According to r2SCAN+D4, Cs4AgAuPAs (Cm, #8) (remark: doubtful: it includes the strain energy of another functional's geometry) has an energy of mixing from Cs4Ag2PAs and Cs4Au2PAs in the Amm2 structure of -1.107 meV/atom. According to PBE0+SOC, In3GaAl2Sb6 (P-4m2, #115) has a calculated smallest direct gap of 1.285 eV. According to DFT-PBEsol, Mg4TaNbN6 (C2, #5) has a static dielectric constant of 26.2. At the TPSS level, ScRhCu2 (P4/mmm, #123) shows a density of states within about 0.2 eV of the Fermi level of 0.194 states/eV per atom.